First-principles data

A Ga atom (bonded to 5 O; 3.54 Å from the defect) at an O vacancy holding one H (charge -1; as H on metal; the missing O was bonded to 1 Ga and 3 Zn; nearest metals Zn at 2.0 Å, Ga at 2.0 Å, In at 2.1 Å, Zn at 2.8 Å and Ga at 2.9 Å) in a-InGaZnO₄ cooled at a rate of 3 × 10¹² K/s was studied in LAK on r2SCAN geometries (remark: such values missed their lab check; a learned potential made the glass; metals trap two of the electrons, and in HSE06 such forms are almost never as stable as charge +1), where its quadrupole coupling C_Q of ⁷¹Ga equals -11.1 MHz.